A neutral In-on-As antisite (site 1 of 4) in In3GaAs4 (P3m1) (32-atom cell, from the pure elements) was studied in PBEsol+D3 (remark: doubtful: it includes the strain energy of another functional's geometry), where its formation enthalpy equals 1.7 eV.
Within DFT-PBEsol, Mn_Si in Ir2 Si1 (Pnma) (sublattice concentration 1/8) is found to have an energy of substitution of 1.5 eV.
Within DFT (LDA), S_O (4-fold site) in Hg1 O4 W1 (C2/c) (sublattice concentration 1/16) is found to have a calculated largest eigenvalue gap in the neighborhood of the Fermi level of 1.873 eV and a calculated gap between the highest occupied and lowest unoccupied levels of 1.873 eV.
Within DFT-HSE06, a (11-20) slab of Ga2 In2 P1 Sb3 (P3m1) (slab thickness = 6.5 Å) is found to have an electron affinity of 4.2 eV.
The (10-10) surface of Zr3PtPd2Al3 (P-62m) (17.9 Å film) was studied in r²SCAN+SOC, where its γ_surf equals 2.0 J m-2.
Within DFT-r2SCAN, a (110) slab of Ag1 Hf2 Nb1 (P4/mmm) (slab thickness = 9.5 Å) is found to have an average nearest-neighbor distance of 2.846 angstrom, a film thickness measured between the outermost atomic centers of 7.161 angstrom and a minimum distance between any two atoms of 2.814 angstrom.
Within rVV10, a nanosheet of P2 S6 V1 (R3) (2L) is found to have a net magnetic moment μ of 0.1 μB/atom.
Within DFT-r2SCAN, Ti_W^0 in C5 Hf1 Ti3 W1 (R3m) (supercell of 40 atoms) is found to have a mean outward relaxation of the nearest neighbours around the defect of 0.001 angstrom and a greatest distance moved by any host atom of 0.015 angstrom.
A (010) slab of Ag2 Hg1 S3 Sn1 Te1 (Cm) (slab thickness = 16.3 Å) was studied in DFT-PBEsol, where its calculated Eg^dir equals 0.575 eV.
V_S^0 (site 1 of 7) in S7 Se1 Sn3 Zr1 (P1) (24-atom cell, chemical potentials of the pure elements) was studied in DFT (LDA) (remark: doubtful: it includes the strain energy of another functional's geometry), where its formation enthalpy equals 1.5 eV.
A (10-10) slab of Ga1 Rh3 Sc2 (P-3m1) (slab thickness = 11.4 Å) was studied in vdW-DF2 (remark: doubtful: it includes the strain energy of another functional's geometry), where its γ_surf equals 1.5 J m-2.
Within PET-MAD-S 1.6 (machine-learned potential), a (11-20) slab of La1 Se1 Te1 Tl1 (R3m) (slab thickness = 8.9 Å) is found to have a γ_surf of 0.5 J m-2.
Within PET-OMat-S (machine-learned potential), V_Cu^0 in Al3 Cu1 Rh4 (R-3m) (32-atom cell, chemical potentials of the pure elements) is found to have a formation enthalpy of 1.2 eV.
Within DFT-HSE06, V_Ga^0 in Al2 Ga1 Y1 (P4/mmm) (supercell of 32 atoms) is found to have a density of electronic states g(E) within roughly 0.4 eV on either side of the Fermi level of 0.322 states/eV per atom.
As_S in O3 S1 Zn4 (I-42m) (sublattice concentration 1/4) was studied in LAK (remark: doubtful), where its net magnetic moment of the simulation cell (spin only) equals 0.334 μB and its largest on-site spin moment equals 0.105 μB.
A (100) slab of Ag1 La1 O1 Se1 (P4/nmm) (slab thickness = 6.1 Å) was studied in DFT (LDA) (remark: doubtful: it includes the strain energy of another functional's geometry), where its γ_surf equals 1.0 J m-2.